Sc₂VZn (#123) (keeping the Sc₂NbZn lattice) was studied in optB86b-vdW (remark: doubtful), where its mean Fermi speed equals 2.169 10⁵ m/s.

Bi₃Tl₃Se₂STe₃ (#8) was studied in sX-LDA, where its atomic volume equals 30.7 Å3/atom.